Computed values

According to HISS, C replacing O near the amorphous SiO₂/amorphous InGaZnO₄ interface (structural model 2) (4.0 Å into the amorphous InGaZnO4 from interface 1) (remark: one site in one model; shallow levels aren't counted; includes a wider rearrangement of the stack) has an energetically favored charge state with the Fermi level at the top of the valence band of amorphous InGaZnO₄ of 4 e and a stable charge state with the Fermi level at the conduction band minimum of a-InGaZnO₄ of -2 e.
According to CCSD(T)//ωB97X-D3(BJ), the metathesis reaction AlF₃ + Zn(C₂H₅)₂ → Al(C₂H₅)F₂ + Zn(C₂H₅)F in the gas phase (remark: not checked against measurements; the saddle lies below the separated products; part of the path wasn't followed, so the barrier may be higher; its basis overbinds saddles with such heavy atoms, so the barrier is probably too low) has an activation enthalpy ΔH‡ at 298 K relative to separated reactants (singlet pathway) of -87.7 kJ/mol.
According to r²SCAN+rVV10, the etch step (*O)Si(OH)3 + HCOOH(g) → *OH + Si(OCHO)(OH)3(g) (HCOOH breaking the last Si-O back bond; once the site has reacted with 2 H2O) on amorphous SiO2 with 4.1 OH per nm² (at the Si that starts bonded to O at 1.61, O at 1.61, O at 1.63 and O at 1.65 Å, whose 1.63 Å bond breaks, 1.45 nm² cell) (remark: not checked against measurements; one patch of a glass that a learned potential made; one site of one small amorphous model; the surface is metastable, as it has a lower form) has a binding energy of the reactant to the surface (negative if bound) of -0.98 eV, a reaction energy from separated reactants to separated products of 0.77 eV, an energy change on forming the adsorbed products from the separated reactants of -0.46 eV and a desorption energy of the gas-phase product of 1.24 eV.
According to HSE06 at r²SCAN's lattice, a defect pair of a carbon atom occupying a silicon lattice site and an interstitial hydrogen atom in β-Si₃N₄ (charge -1, Cs symmetry, local vibrational mode: the 2nd highest of 4 found about its light atoms, a bend or wag of H across its bond to C) (remark: the defect has a further local mode, which wasn't calculated) has a harmonic vibrational frequency of 1441 cm^-1.
According to optB88-vdW//rev-vdW-DF2, Ti(N(CH3)2)4 adsorbed on Al-terminated γ-TiAl(110) (remark: the same calculation in rev-vdW-DF2 missed its lab check on binding energies) has a harmonic free energy of adsorption at 10 Pa and 200 °C of 0.13 eV, a harmonic free energy of adsorption at 10 Pa and 300 °C of 0.50 eV and a harmonic free energy of adsorption at 10 Pa and 400 °C of 0.87 eV.
At the CCSD(T)//ωB97X-D3(BJ) level, the dissociative (e,2e) reaction of gas-phase CuFCl leading to neutral CuF and the Cl⁺ ion (remark: not checked against measurements) shows a thermodynamic threshold (T = 0 K) of 15.74 eV.
According to r²SCAN+rVV10, antipolar orthorhombic (Pbca) ZrO2 with Gd on 12.5% of the cation sites, Ce on 6.25% of the cation sites and compensating vacancies on 3.12% of the O sites (stress-free, one quasi-random Zr26Gd4Ce2O62 cell) (remark: not checked against measurements; the antipolar phase is strongly distorted) has an energy difference from the monoclinic phase, E − E_monoclinic of -12.8 meV per formula unit.
According to HSE06 hybrid DFT, amorphous Al-Sn-Zn oxide (Al:Sn:Zn = 1:2:4) (remark: a learned potential made the glass; not checked against measurements) has a CBM projected onto Al, as a share of the total of 3 %, a CBM projected onto Sn, as a share of the total of 20 %, a CBM projected onto Zn, as a share of the total of 26 % and a CBM projected onto O, as a share of the total of 52 %.